First-principles data

Q: What does r²SCAN give for SrMo8O24 (Pm-3)?
A: The enthalpy of formation is -2.14 eV/atom.

Task: estimate the GGA-PBEsol result for the (12-32) surface of Zr3O (R-3m).
Answer: surface formation energy 1.91 J/m2

Task: estimate the r2SCANh result for Ca2Nd2Cu3O8 (I4/mmm).
Answer: density 6.26 g/cm^3

Task: estimate the AFQMC on cohesion (against r2SCAN) result for chalcopyrite-type CuPN2.
Answer: AFQMC correction to the cohesive energy 0.01 eV/atom